crystal	space group	system	theory	remark	result
Ta4MoSSe9	R3m	neutral sulfur on the selenium site (site 1 of 9), 45-atom supercell, referenced to the pure elements	PET-OMat-S (machine-learned potential)	doubtful: it includes the strain energy of another functional's geometry	formation energy -0.38 eV
intermetallic Ag8Cu	P-31m	-	SevenNet-l3i5 (machine-learned potential)	-	lowest optical phonon at the zone centre (negative if imaginary) 56.76 cm⁻¹
intermetallic Nb2W5(0001)	R-3m	6.4-Å-thick slab	HSE	doubtful: it includes the strain energy of another functional's geometry	surface energy 3.97 J/m2
intermetallic Ag3Sn	P63/mmc	neutral tin on the silver site, 24-atom supercell, Sn-rich conditions	GGA-PBEsol	-	formation energy 0.55 eV
MgTi2Sn	P4/mmm	Pb substituting for Mg, 1 in 8	r2SCAN+rVV10	-	density of states within about 0.4 eV of the Fermi level 0.862 states/eV per atom
barium vanadium oxide BaV3O8	P21/m	substitutional gallium on the vanadium site (site 3 of 3), 1 out of 12	r²SCAN	-	net spin moment of the cell 2 μB; largest spin moment on one atom 0.690 μB
intermetallic Zr8In4Al3Ga	I4/mmm	-	GGA-PBEsol	-	formation energy -0.45 eV/atom
lanthanum gold zinc arsenide LaAuZnAs2	P3m1	(11-20) face, 8.6-Å-thick slab	vdW-DF2	-	ionization potential 4.01 eV